Calculated properties

* ordered K₀.₇₅Rb₀.₂₅MgBi (I4mm, tetragonal): DFT (r2SCAN) (remark: doubtful) hole conductivity effective mass (directional harmonic mean) 0.479 m_e
* ScIn₃O₄Cl₂Br₂ (Fmm2, orthorhombic): rVV10 (remark: doubtful) hole conductivity effective mass (directional harmonic mean) 1.689 m_e